1. Al(HF<sub>2</sub>)F<sub>2</sub> (space group Cccm): a symmetry test for piezoelectricity highest piezoelectric charge constant in shear 0.0 pC/N